Calculated properties

monoclinic In5Ga3Bi8 (C2/m) by GGA-PBEsol => bulk modulus 51 GPa